Simulation summary

[r2SCAN+rVV10] LaRhSb (I41md, no. 109): interband part of Im ε(ω) at a photon energy of 3 eV = 9.4, interband part of Im ε(ω) at a photon energy of 5 eV = 8.0
[r²SCAN] LaGaSi (P3m1, no. 156): interband part of Im ε(ω) at a photon energy of 3 eV = 15, interband part of Im ε(ω) at a photon energy of 5 eV = 7.3
[r²SCAN] Ca3Ir4Sn4 (I-43m, no. 217): interband part of Im ε(ω) at a photon energy of 3 eV = 13, interband part of Im ε(ω) at a photon energy of 5 eV = 8.0
[r²SCAN] Sc5Pd2 (Ibam, no. 72): interband part of Im ε(ω) at a photon energy of 0.5 eV = 46, interband part of Im ε(ω) at a photon energy of 0.75 eV = 33, interband part of Im ε(ω) at a photon energy of 1 eV = 30, interband part of Im ε(ω) at a photon energy of 1.25 eV = 29, interband part of Im ε(ω) at a photon energy of 1.5 eV = 25, interband part of Im ε(ω) at a photon energy of 2 eV = 14